Calculated properties

At the r²SCAN level, Ca₂MnIr₄Si₃ (P4̄m2) shows an average net Bader charge per Ca atom of 1.43 e, an average net Bader charge per Mn atom of 0.77 e, an average net Bader charge per Ir atom of -1.70 e and an average net Bader charge per Si atom of 1.06 e.

According to r²SCAN, Ca2Pt4AlSi3 (P-4m2) has an average net Bader charge per Ca atom of 1.43 e, an average net Bader charge per Pt atom of -1.83 e, an average net Bader charge per Al atom of 1.98 e and an average net Bader charge per Si atom of 0.82 e.

At the r2SCAN+rVV10 level, RbCrP₂Se₅S₂ (C2) shows an average net Bader charge per Rb atom of 0.85 e, an average net Bader charge per Cr atom of 1.31 e, an average net Bader charge per P atom of 0.83 e, an average net Bader charge per Se atom of -0.43 e and an average net Bader charge per S atom of -0.84 e.

At the r²SCAN level, Mg₂Ir₅GeB₂ (P4/mbm) shows an average net Bader charge per Mg atom of 1.67 e, an average net Bader charge per Ir atom of -0.83 e, an average net Bader charge per Ge atom of 0.56 e and an average net Bader charge per B atom of 0.13 e.

At the r²SCAN level, SrNi2Al9 (P6/mmm) shows an average net Bader charge per Sr atom of 1.33 e, an average net Bader charge per Ni atom of -4.67 e and an average net Bader charge per Al atom of 0.89 e.

According to r²SCAN, La4NiB14 (P4/mnc) has an average net Bader charge per La atom of 1.58 e, an average net Bader charge per Ni atom of 0.01 e and an average net Bader charge per B atom of -0.45 e.

At the r²SCAN level, Ni₂RhPt₆ (C2/m) shows an average net Bader charge per Ni atom of 0.52 e, an average net Bader charge per Rh atom of 0.09 e and an average net Bader charge per Pt atom of -0.19 e.

At the r2SCAN+rVV10 level, RbNbS₃ (Cmc2₁) shows an average net Bader charge per Rb atom of 0.85 e, an average net Bader charge per Nb atom of 1.95 e and an average net Bader charge per S atom of -0.93 e.

According to r2SCAN+rVV10, RbKCdI₄ (P2₁/m) has an average net Bader charge per Rb atom of 0.84 e, an average net Bader charge per K atom of 0.84 e, an average net Bader charge per Cd atom of 0.79 e and an average net Bader charge per I atom of -0.62 e.

At the r²SCAN level, Sc₆CuSn₂ (P6̄2m) shows an average net Bader charge per Sc atom of 1.28 e, an average net Bader charge per Cu atom of -2.98 e and an average net Bader charge per Sn atom of -2.36 e.

At the r²SCAN level, Rh₆PtGa (C2/m) shows an average net Bader charge per Rh atom of -0.06 e, an average net Bader charge per Pt atom of -0.33 e and an average net Bader charge per Ga atom of 0.67 e.

According to r2SCAN+rVV10, Rb₂CdSiS₄ (Fddd) has an average net Bader charge per Rb atom of 0.85 e, an average net Bader charge per Cd atom of 0.83 e, an average net Bader charge per Si atom of 2.67 e and an average net Bader charge per S atom of -1.30 e.

According to r²SCAN, IrInSb (F4̄3m) has an average net Bader charge per Ir atom of -1.19 e, an average net Bader charge per In atom of 0.79 e and an average net Bader charge per Sb atom of 0.40 e.

According to r²SCAN, Y₅Au₄Al (P4/mmm) has an average net Bader charge per Y atom of 1.67 e, an average net Bader charge per Au atom of -1.75 e and an average net Bader charge per Al atom of -1.34 e.

According to r²SCAN, Y₃MgRh₈ (R3m) has an average net Bader charge per Y atom of 1.68 e, an average net Bader charge per Mg atom of 1.59 e and an average net Bader charge per Rh atom of -0.83 e.

At the r2SCAN+rVV10 level, C4H10CdN6OS2 (P2/c) shows an average net Bader charge per Cd atom of 1.06 e, an average net Bader charge per C atom of 0.94 e, an average net Bader charge per O atom of -1.24 e, an average net Bader charge per N atom of -1.37 e, an average net Bader charge per H atom of 0.51 e and an average net Bader charge per S atom of -0.25 e.

At the r²SCAN level, Pb₃TeO₄I₂ (Amm2) shows an average net Bader charge per Pb atom of 1.33 e, an average net Bader charge per Te atom of 2.25 e, an average net Bader charge per I atom of -0.63 e and an average net Bader charge per O atom of -1.24 e.

At the r²SCAN level, La₄Pd₃Sn (Pmm2) shows an average net Bader charge per La atom of 1.37 e, an average net Bader charge per Pd atom of -1.39 e and an average net Bader charge per Sn atom of -1.32 e.

At the r2SCAN+rVV10 level, silver cyanate (AgOCN) (P2₁/m) shows an average net Bader charge per Ag atom of 0.65 e, an average net Bader charge per C atom of 2.07 e, an average net Bader charge per O atom of -1.26 e and an average net Bader charge per N atom of -1.47 e.

According to r2SCAN+rVV10, BaCaInN (Cmcm) has an average net Bader charge per Ba atom of 1.19 e, an average net Bader charge per Ca atom of 1.38 e, an average net Bader charge per In atom of -0.62 e and an average net Bader charge per N atom of -1.95 e.

At the r2SCAN+U level, Na₂CaUO₄ (P2/m) shows an average net Bader charge per Na atom of 0.87 e, an average net Bader charge per Ca atom of 1.54 e, an average net Bader charge per U atom of 2.42 e and an average net Bader charge per O atom of -1.42 e.

At the r²SCAN level, Nb2P (Pmma) shows an average net Bader charge per Nb atom of 0.80 e and an average net Bader charge per P atom of -1.60 e.

At the r²SCAN level, LaPt₄Sn₁₂ (Im3̄) shows an average net Bader charge per La atom of 1.51 e, an average net Bader charge per Pt atom of -1.26 e and an average net Bader charge per Sn atom of 0.29 e.

At the r²SCAN level, Nb₆WMo (Amm2) shows an average net Bader charge per Nb atom of 0.27 e, an average net Bader charge per W atom of -0.98 e and an average net Bader charge per Mo atom of -0.64 e.

According to r2SCAN+rVV10, C₁₈H₂₈Br₂O₂ (P1̄) has an average net Bader charge per C atom of 0.12 e, an average net Bader charge per H atom of 0.01 e, an average net Bader charge per O atom of -1.16 e and an average net Bader charge per Br atom of -0.06 e.

According to r²SCAN, La₃Au₂Zn₉ (Immm) has an average net Bader charge per La atom of 1.42 e, an average net Bader charge per Au atom of -1.03 e and an average net Bader charge per Zn atom of -0.24 e.

According to r²SCAN, Ca₂B₅O₉Br (Pnn2) has an average net Bader charge per Ca atom of 1.66 e, an average net Bader charge per B atom of 2.43 e, an average net Bader charge per O atom of -1.63 e and an average net Bader charge per Br atom of -0.78 e.

According to r²SCAN, cubic antiperovskite Ca3GeO (Pm-3m) has an average net Bader charge per Ca atom of 1.36 e, an average net Bader charge per Ge atom of -2.54 e and an average net Bader charge per O atom of -1.55 e.

According to r²SCAN, CrFe₅ (C2/m) has an average net Bader charge per Cr atom of 0.45 e and an average net Bader charge per Fe atom of -0.09 e.

According to r2SCAN+rVV10, V₂MoTe₆ (C2/m) has an average net Bader charge per V atom of 1.12 e, an average net Bader charge per Mo atom of 0.72 e and an average net Bader charge per Te atom of -0.49 e.

According to r²SCAN, Ca₃Ag₃Ga (C2/m) has an average net Bader charge per Ca atom of 1.37 e, an average net Bader charge per Ag atom of -1.21 e and an average net Bader charge per Ga atom of -0.47 e.

At the r2SCAN+rVV10 level, Cs₂HF (R3̄m) shows an average net Bader charge per Cs atom of 0.82 e, an average net Bader charge per H atom of -0.76 e and an average net Bader charge per F atom of -0.89 e.